DFT results

ZrO2 in the tetragonal P42/nmc phase with 12.5% yttrium and 12.5% niobium substitution on the cation sublattice, σ = 0, single SQS configuration, Zr24Y4Nb4O64 by r2SCAN+rVV10 (remark: this method missed its lab check) => relative energy (polar Pca2_1 phase = 0) -23.3 meV per formula unit